* RhAl (Pm-3m), randomly distributed substitutional F on Rh sites, 2.8 defects per 100 lattice sites, i.e. 6% of the Rh sublattice, static lattice, directionally averaged: PBEsol + Kubo-Greenwood (remark: not checked against measurements; many defects may have changed form on relaxing) residual resistivity ρ0 75.6 μΩ·cm, residual resistivity per unit defect concentration 27 μΩ cm per % of sites
* a-InZnO (In:Zn = 1:1), In atom (bonded to 5 O; 3.86 Å from the defect) at interstitial H (charge -1; as a hydroxyl; nearest metals In at 2.7 Å, In at 2.7 Å, In at 2.9 Å, In at 3.1 Å and Zn at 3.1 Å): LAK on r2SCAN geometries (remark: such values missed their lab check, which had only other elements; a learned potential made the glass; it may ionize in a larger cell; metals trap two of the electrons, and in HSE06 such forms are almost never as stable as charge +1; includes a lasting rearrangement of the glass) ¹¹⁵In nuclear quadrupole coupling constant (C_Q) 305 MHz
* hcp Ru (P6_3/mmc), vacancy-Al pair (v_{Ru}–Al_{Ru}), at the global minimum of its migration energy profile: r2SCAN (remark: a rival form or path lies close; the same calculation in PBEsol missed its lab check) defect relaxation volume -3.2 Å3
* an isolated pair of neutral Si and K atoms, lowest electronic state found, head-on collision, by centre-of-mass energy: scalar-relativistic CCSD(T) (remark: not checked against measurements) minimum interatomic separation R_min in a collision at 1 eV 2.151 Å, minimum interatomic separation R_min in a collision at 3 eV 1.928 Å, minimum interatomic separation R_min in a collision at 10 eV 1.551 Å, minimum interatomic separation R_min in a collision at 30 eV 1.251 Å, minimum interatomic separation R_min in a collision at 100 eV 0.954 Å, minimum interatomic separation R_min in a collision at 300 eV 0.660 Å
* polar Pca2₁ phase of HfO2 with 6.25 cat.% Er and compensating vacancies on 1.56% of O sites, one Hf30Er2O63 quasi-random supercell as a single-domain (001) film, equibiaxial strain of 0%, Voigt axes set with 1 on the long axis and 3 on the polarization vector counted from the fluorite structure: r2SCAN (remark: not checked against measurements) 33 component of the piezoelectric stress tensor e -1.20 C/m², 31 component of the piezoelectric stress tensor e -1.59 C/m², 32 component of the piezoelectric stress tensor e -1.37 C/m², 15 component of the piezoelectric stress tensor e -0.25 C/m², 24 component of the piezoelectric stress tensor e 0.59 C/m²
* NH adsorbed on Cu(111), simulation cell of 0.9 nm² in the surface plane: rev-vdW-DF2 work function at a coverage of 1.1 per nm² 4.79 eV, average Bader charge per adsorbate at a coverage of 1.1 nm⁻² -0.73 e, work function at a coverage of 4.4 per nm² 4.11 eV, average Bader charge per adsorbate at a coverage of 4.4 nm⁻² -0.74 e
* amorphous In-Ga-Zn-O (In:Ga:Zn = 10:1:1), Zn atom (neighbours O at 1.91, 1.92, 2.01 and 2.04 Å; nearest metal In at 3.06 Å), pristine, quenched model 4: r2SCAN ΔSCF (remark: not checked against measurements; a learned potential made the glass) Zn 2p BE shift vs. mean Zn BE of the defect-free film -0.03 eV
* a-SiO2 (4.1 OH/nm²), reaction O-H* + HfCp(NMe2)3 → O-Hf(C5H5)(NMe2)2* + HNMe2 (HfCp(NMe2)3 = (cyclopentadienyl)tris(dimethylamido)hafnium) at a full inhibitor layer of trimethoxy(propyl)silane (bound by Si(nPr)(OMe)3 + H* → SiC5H13O2* + CH4O; 2.8 per nm²), less one molecule per cell,, lateral cell area 1.45 nm², under 10 Pa of gas: transition-state theory on r2SCAN+rVV10 (remark: not checked against measurements; from a constrained structure, not a true saddle; one patch of a glass that a learned potential made; the slab has a lower form; the top may be a constrained point on the way into the layer; with estimated vibrations) Arrhenius activation energy for reaction from the adsorbed state (250 °C) 1.08 eV, log10 of the attempt frequency for reaction from the adsorbed state in s⁻¹ at 250 °C 10.2, log10 of the forward rate constant from the adsorbed state (s⁻¹) at 250 °C -0.2, log10 of the reactive sticking probability at 250 °C -11.5
* gas-phase dissociative ionization e⁻ + 2-C5F8 → CF3CCCF2CF2⁺ + F + 2 e⁻, parent molecule: octafluoro-2-pentyne: B2GP-PLYP-D3(BJ)//ωB97X-D3(BJ) (remark: this method's mean absolute error is over its lab check's limit) thermodynamic threshold (T = 0 K) 14.18 eV
* gas-phase formation of PtH(CH3)(CO)2 and BH2CH3 from Pt(CH3)2(CO)2 and BH3 via ligand exchange: ωB97M-V//ωB97X-D3(BJ) (remark: not checked against measurements) 298 K reaction enthalpy -59.6 kJ/mol, Gibbs free energy change for the reaction at 100 °C and 1 bar -69.6 kJ/mol, Gibbs free energy change for the reaction at 200 °C and 1 bar -72.5 kJ/mol, Gibbs free energy change for the reaction at 300 °C and 1 bar -75.4 kJ/mol, Gibbs free energy change for the reaction at 400 °C and 1 bar -78.4 kJ/mol
* diamond cubic Si (Fd-3m), H-Sn pair (H_{i}–Sn_{Si}), charge 0, spin 1/2, about C3v symmetry, nucleus: Si with 4 Si at 2.34 to 2.36 Å and 1 H at 2.69 Å, 3.84 Å from the atom with the most spin, mean of 3 alike: r2SCAN on HSE06 geometries (remark: this charge is never the stable one; sensitive to the k-mesh; rough, as it's sensitive to the k-mesh; the isotropic part lacks core polarization) ²⁹Si isotropic hf coupling (Axx + Ayy + Azz)/3 -33.5 MHz, ²⁹Si anisotropic HFCC A_aniso (A∥ = A_iso + 2A_aniso) -4.43 MHz
* wurtzite AlN (P63mc), interstitial C, in its lowest form at each charge: HSE06 (remark: the spin is unsure; not checked against measurements) (+/0) CTL above the VBM 2.80 eV, pressure coefficient of ε(+1/0) − EV -1 meV/GPa, pressure coefficient of the (+1/0) transition level relative to the conduction band, as depth below the CBM 45 meV/GPa
* free pair of neutral rubidium and platinum atoms, lowest electronic state found, relative to the separated-atom limit: scalar-relativistic LDA (remark: not checked against measurements) energy relative to the separated atoms at R = 0.35 Å 9783.5 eV, energy relative to the separated atoms at R = 0.4 Å 6738.3 eV, energy relative to the separated atoms at R = 0.45 Å 4741.7 eV, energy relative to the separated atoms at R = 0.5 Å 3363.4 eV, energy relative to the separated atoms at R = 0.6 Å 1788.1 eV, energy relative to the separated atoms at R = 0.7 Å 1030.3 eV
* the gas-phase reaction Si2Cl6 + H2O → SiCl3(OH) + SiHCl3: r2SCAN-D4//PBE0-D3(BJ) (remark: not checked against measurements) ΔH_298K for the reaction -108.3 kJ/mol
* OH-terminated m-HfO2(-111) (terminal OH: 2.3 nm⁻², bridging OH: 2.3 nm⁻²), O atom (in F4HMoO; bonded to H and Mo, and to Hf of the surface) of the adsorbed product of the step O-MoF5* + H2O → O-MoF4(OH)* + HF (earlier: MoF6 binds at O-H and loses F as HF), adsorbed at an areal density of 0.76/nm²: r2SCAN on r2SCAN+rVV10 geometries (remark: the product may have lower forms) atoms-in-molecules (AIM) charge on O in the ground state -1.19 e, Bader charge on O in the core-hole state, including the charge of the hole -0.94 e, number of electrons gained by the adsorbate on core-hole formation from Bader analysis, which overestimates the charge transfer 0.31
* free pair of neutral rubidium and barium atoms, screened-to-unscreened ratio of the internuclear potential, for the lowest state found: scalar-relativistic r2SCAN (remark: not checked against measurements) φ(r = 3.75 Å) -2.97e-06, φ(r = 4 Å) -1.64e-05